| Compound | Symmetry | System | Theory | Remark | Result |
|---|---|---|---|---|---|
| MoRu2 | C2/m | uniaxial strain ε = +2% along [100] | r2SCAN | - | longest distance from Ru to its first shell of neighbours 2.853 Å; mean transverse strain -0.528 % |
| Be3S3SeSn | Pmm2 | - | PBEsol | without LO-TO splitting | highest zone-center phonon frequency 606 cm-1 |
| Mo3S3Se5V | P3m1 | - | LDA | doubtful: it includes the strain energy of another functional's geometry | formation energy -0.84 eV/atom |
| HfS3SeV | Pm | - | HSE06 | doubtful: it includes the strain energy of another functional's geometry | formation energy -1.29 eV/atom |
| AgBiCuF8 | Cm | uniaxial strain ε = -1.5% along [100] | r2SCAN | - | net magnetic moment 0.09 μB/atom |
| CoNi2Si4Ti2 | P-3m1 | - | MACE-MPA-0 (machine-learned potential) | - | formation energy -0.49 eV/atom |
| tetragonal O4SrW | - | sheared by +4.5% between the [001] and [100] axes | GW (G0W0 from HSE06) | - | calculated smallest direct gap 7.115 eV |
| Mo5Sn | Cmmm | - | PBEsol | - | volume 16.0 Å³/atom |
| As2Ca4ClI | R3m | R3m ordering, 20% unlike pairs | HSE06 | - | calculated band gap 2.18 eV |
| Sb4N6Se | Pnnm | at 2 GPa | r2SCAN | - | density 6.406 g/cm³; mean distance to the nearest neighbour 2.098 Å; shortest distance from Se to its first shell of neighbours 2.851 Å; longest distance from Se to its first shell of neighbours 2.851 Å; change in volume -27.68 % |
| Co5Si | P-62m | - | PBEsol | - | calculated band gap 0.00 eV |
| As5B3In5Sb3 | R3m | - | PET-OMAD-S (machine-learned potential) | - | lowest optical phonon at the zone centre (negative if imaginary) 16.46 cm⁻¹ |
| LaAg2Sn2 | I4/mmm | - | PBEsol | - | volume 23.8 Å³/atom |
| C6H2Br2N2O | P2_12_12_1 | - | r2SCAN+D3(BJ) | - | hole mass (harmonic mean over directions) 5.253 m_e |
| V2PdAuS4 | P312 | +0.5% uniaxial strain along [0001] | r2SCAN | - | mean transverse strain -0.178 % |
| Ag3AuCd2O8 | P-1 | - | PBEsol | doubtful: two programs disagree under PBEsol | formation energy -0.41 eV/atom |